First-principles data

crystal & space group & case & functional & remark & result \\
\hline
Lu5Sn3O & Fmmm & neutral O vacancy, 36-atom cell, from the pure elements & r²SCAN+rVV10 & - & formation energy 6.77 eV \\
Cu₄Mn₃Ge₂ & P6̄2m, No. 189 & - & DFT-r2SCAN & - & volume 13.3 Å³/atom \\
Al₂Nb₅TiC₄ & P3m1, No. 156 & Sn on the Nb site (SnNb) (site 2 of 5), 1-in-20 replacement & SOGGA & - & density of states within about 0.4 eV of the Fermi level 0.351 states/eV per atom \\
VTa₇C₈ & P1̄, No. 2 & - & HISS & - & density of states within about 0.4 eV of the Fermi level 0.260 states/eV per atom \\
Cu₂MnMgS₄(100) surface & I4̄2m, No. 121 & 10.6 Å thin film & r²SCAN+rVV10 & - & density of states within about 0.2 eV of the Fermi level 0.292 states/eV per atom; spin polarisation near the Fermi level 99.12 %; largest spin moment on one atom 4.059 μB \\
CuNb₄Si & P4/mcc, No. 124 & - & DFT-r2SCAN & - & density of states within about 0.4 eV of the Fermi level 0.823 states/eV per atom \\
Pt₆Sr₂BSb & R3̄m, No. 166 & Al on the B site (AlB), 1-in-4 replacement & DFT-r2SCAN & - & lattice constant a 6.089 Å; lattice constant c 18.76 Å; mean distance from the doped site to its 6 nearest neighbours 2.407 Å; change in volume per atom 3.905 % \\
CuAgF₃ & Pnma, No. 62 & - & MGGAC & - & net magnetic moment 0.20 μB/atom \\
Sn₃Y₄La₂O₂ & I4/mmm, No. 139 & - & r²SCAN+rVV10 & - & density of states within about 0.4 eV of the Fermi level 0.519 states/eV per atom \\
K2MgGeSe4 & I-42m & (100) surface, 11.9 Å film & TM & - & calculated smallest direct gap 2.375 eV \\
Zr6RuIn & R-3 & (10-10) surface, 4.7 Å film & DFT-r2SCAN & - & surface energy 1.52 J/m2 \\
WMn₃O₆ & R3, No. 146 & Au on the Mn site (AuMn) (site 2 of 3), 1-in-12 replacement & DFT-HSE06 & - & calculated gap between filled and empty levels 1.959 eV; net spin moment of the cell 16 μB; largest spin moment on one atom 4.547 μB \\
Ca6Pt5Au & Immm & (001) surface, 14.7 Å film & HISS & - & calculated band gap 0.00 eV \\
Zn₄Mg₅(100) surface & I4/mmm, No. 139 & 17.5 Å thin film & DFT-HSE06 & - & work function 3.61 eV \\
Al₂Ga₂PSb₃ & Pmm2, No. 25 & - & DFT-PBEsol & - & transverse speed of sound in a polycrystal 2.676 km/s; elastic Debye temperature 296.9 K \\
Ga₄CaO₇ & C2/c, No. 15 & Ti on the Ga site (TiGa) (site 2 of 2), 1-in-8 replacement & DFT-r2SCAN & - & substitution energy -1.82 eV \\
WC-type TaN & - & Ni on the Ta site (NiTa), 1-in-18 replacement & r²SCAN+rVV10 & - & substitution energy 3.77 eV \\
Sr₂SiO₄(010) surface & Fddd, No. 70 & 10.2 Å thin film & DFT-HSE06 & - & electron affinity 1.89 eV \\
GaZnTi & P6̄m2, No. 187 & - & TM & doubtful: it includes the strain energy of another functional's geometry & formation energy -0.41 eV/atom \\
Sn₃Pd₃Mg₂ & P6₃/mcm, No. 193 & - & DFT-r2SCAN & - & formation energy -0.46 eV/atom \\
La3PdGa3Ge2 & P-62m & (10-10) surface, 12.5 Å film & DFT-r2SCAN & - & work function 2.50 eV \\
Al₃Zn₄CuLa₂ & P4̄m2, No. 115 & neutral Cu-on-Al antisite (CuAl) (5-fold site), 30-atom host supercell & r²SCAN+SOC & - & density of states within about 0.4 eV of the Fermi level 0.493 states/eV per atom \\
GaCu₂AsSe₄ & I4̄2m, No. 121 & - & DFT-HSE06 & - & calculated smallest direct gap 1.099 eV; hole mass (harmonic mean over directions) 0.475 m_e \\
Al₂ZnO₄ spinel & Fd3̄m, No. 227 & Ir on the Zn site (IrZn), 1-in-8 replacement & DFT-r2SCAN & - & lattice constant a 8.116 Å; mean distance from the doped site to its 4 nearest neighbours 2.076 Å; change in volume per atom 1.372 % \\
β-Ga₂Se₃ & - & C on the Ga site (CGa) (site 2 of 2), 1-in-12 replacement & DFT-HSE06 & doubtful: the result may have an error that comes from the set-up or the analysis & mean distance from the doped site to its 4 nearest neighbours 2.260 Å \\
Sc₄N₂Se₃(010) surface & C2/m, No. 12 & 7.3 Å thin film & DFT-HSE06 & - & electron affinity 2.95 eV \\
Ru2Cu7Al3 & P3m1 & Zn substituting for Cu (next to 4 Al and 10 Cu), 14.3% Zn & rev-vdW-DF2 & - & density of states within about 0.4 eV of the Fermi level 0.530 states/eV per atom \\
In₄RbI₅ & I4/m, No. 87 & - & r²SCAN+SOC & - & calculated smallest direct gap 1.950 eV \\
PdCoSb4 & P21/c & - & GAM & - & formation energy 0.07 eV/atom \\
MoTiSi₄(001) surface & C2/m, No. 12 & 7.1 Å thin film & DFT-r2SCAN & - & density of states within about 0.2 eV of the Fermi level 0.537 states/eV per atom \\
CuPt₂Hf & Pmmn, No. 59 & - & BEEF-vdW & - & density of states within about 0.2 eV of the Fermi level 0.377 states/eV per atom \\
Ga₂IrSc & P2₁/m, No. 11 & Ti on the Sc site (TiSc), 1-in-8 replacement & DFT-r2SCAN & - & lattice constant a 4.198 Å; lattice constant b 6.559 Å; lattice constant c 5.241 Å; mean distance from the doped site to its 13 nearest neighbours 2.994 Å; change in volume per atom -0.939 % \\